Calculated properties

At the transition-state theory on rev-vdW-DF2//r2SCAN+rVV10 (no better than guessing on published processes) level, the initial uptake of (ethylcyclopentadienyl)(pyrrolyl)ruthenium after the inhibitor acetic acid (100 Pa; a layer with a one-molecule gap in each cell wherever it stays, which leaves SiOCH with none) on bare Ru(0001) versus methylated amorphous SiO₂ (a model of SiOCH), with 2.8 Si-CH₃ and 1.4 OH per nm² (at 10 Pa precursor) (remark: this method missed its lab check on sticking probabilities; first steps on ideal surfaces, not a film's selectivity; one patch of a glass that a learned potential made; the slab may have a lower form; this approach missed its lab check on selectivity; uptake on Ru(0001) is rough) shows a log10 of the uptake rate ratio of Ru(0001) to SiOCH at 150 °C of -7.8, a log10 of the uptake rate ratio of Ru(0001) to SiOCH at 250 °C of -7.2 and a log10 of the uptake rate ratio of Ru(0001) to SiOCH at 350 °C of -6.7.